- monoclinic Mg5Tl (Cm): DFT (r2SCAN) N(E_F) 0.37 per eV per atom